1. hexagonal MgAl5 intermetallic in No. 189: LDA (VWN) (remark: doubtful) D(E) averaged from about 0.2 eV below to about 0.2 eV above EF 0.422 states/eV per atom